amorphous InGaZnO4, In atom (bonded to 5 O; 2.85 Å from the defect) at an O vacancy holding one H (charge +1; as H on metal; the missing O was bonded to 2 Ga and 1 Zn; nearest metals Ga at 1.8 Å, Zn at 2.0 Å, Ga at 2.8 Å, In at 2.9 Å and In at 3.4 Å) / LAK on r²SCAN geometries (remark: such values missed their lab check, which had only other elements; a learned potential made the glass; includes a lasting rearrangement of the glass) / quadrupole coupling C_Q of ¹¹⁵In -229 MHz